Compound & Symmetry & System & Method & Lowest optical phonon at the zone centre (negative if imaginary) [cm⁻¹] \\
\hline
TaWS3Te & P3m1 & +1% uniaxial strain along [1-100] & rVV10 & 21.16 \\
rhombohedral Na$_4$BaBi$_2$ & R$\bar{3}$m, no. 166 & - & DFT-PBEsol & 43.92 \\
Ru3CN2 & Amm2 & on the lattice of Ta3CN2 & PET-OMat-S (machine-learned potential) & -174.8 \\
triclinic Cs$_2$Au$_2$HfSe$_3$S & P1, no. 1 & - & PET-OMAD-S (machine-learned potential) & 28.99 \\